DFT results

We ran CHGNet 0.3.0 (machine-learned potential) on the (010) surface of Si4C3Ge in Cm (8.0 Å film) (remark: doubtful: the cell isn't fully relaxed) and found that its surface energy γ is 1.12 J/m².

We ran SevenNet-0 (machine-learned potential) on the (001) surface of ordoñezite (ZnSb<sub>2</sub>O<sub>6</sub>) (thickness t = 9.3 Å) and found that its surface energy γ is 1.69 J/m².

When the (100) surface of PdPtSi<sub>2</sub> in Pmn2<sub>1</sub>, orthorhombic (thickness t = 5.4 Å) is calculated with revPBE (remark: doubtful: it includes the strain energy of another functional's geometry), the surface energy γ is 1.32 J/m².

We ran PET-OMat-S+D3(BJ) (machine-learned potential) on the (100) surface of TaP2 in C2/m (7.7 Å film) and found that its surface energy γ is 2.73 J/m².

When the (010) surface of ZrTi<sub>2</sub>N<sub>3</sub> in Immm, orthorhombic (thickness t = 4.4 Å) is calculated with DFT-PBEsol, the surface energy γ is 1.53 J/m².

When the (110) surface of NaH in Fm-3m, cubic (thickness t = 8.5 Å) is calculated with DFT (LDA), the surface energy γ is 0.60 J/m².

We ran DFT (LDA) on the (110) surface of fcc LaH<sub>3</sub> (thickness t = 5.9 Å) (remark: doubtful: it includes the strain energy of another functional's geometry) and found that its surface energy γ is 1.05 J/m².

When the (10-10) surface of CdAl in R-3m (5.1 Å film) is calculated with DFT-PBE (remark: doubtful: it includes the strain energy of another functional's geometry), the surface energy γ is 0.36 J/m².

When the (010) surface of TiNbGe<sub>4</sub> in Amm2, orthorhombic (thickness t = 3.7 Å) is calculated with PET-OMat-S (machine-learned potential), the surface energy γ is 1.40 J/m².

When the (100) surface of MgTe<sub>3</sub> in P-42<sub>1</sub>m, tetragonal (thickness t = 15.5 Å) is calculated with RPBE (remark: doubtful: it includes the strain energy of another functional's geometry), the surface energy γ is -0.35 J/m².

We ran PET-OMat-S (machine-learned potential) on the (001) surface of rock salt CsCl (thickness t = 13.8 Å) and found that its surface energy γ is 0.08 J/m².

When the (110) surface of ScTaRu<sub>2</sub> in Fm-3m, cubic (thickness t = 4.4 Å) is calculated with DFT-PBEsol, the surface energy γ is 2.31 J/m².

We ran DFT (LDA) on the (10-10) surface of NiAs-type NiS (thickness t = 8.8 Å) (remark: doubtful: it includes the strain energy of another functional's geometry) and found that its surface energy γ is 0.92 J/m².

When the (100) surface of HfSi<sub>2</sub> in Fddd, orthorhombic (thickness t = 5.1 Å) is calculated with DFT-PBE, the surface energy γ is 1.79 J/m².

We ran PET-OMat-S (machine-learned potential) on the (010) surface of BaGa<sub>2</sub>As<sub>2</sub> in P2<sub>1</sub>/c, monoclinic (thickness t = 15.2 Å) and found that its surface energy γ is 0.68 J/m².

We ran DFT-PBEsol on the (11-20) surface of ordered CaSe<sub>0.5</sub>Te<sub>0.5</sub> in R3m, rhombohedral (thickness t = 7.1 Å) and found that its surface energy γ is 0.41 J/m².